Crystal; Case; Theory; Remark; Electronic energy of the intermediate relative to the separated reactants (with the bond whole and no new group other than water on the metal) [kJ/mol]
hydrolytic cleavage of the gallium–phosphorus bond of the GaP model compound Ga(OH)2(H2O)-PH2 by H2O in an aqueous medium; 2 further explicit waters, in pure water, hydrolysis; ωB97M-V/SMD//B3LYP-D4; "this method missed its lab check; includes the metal's uptake of water; the metal may hold too few waters"; -39.7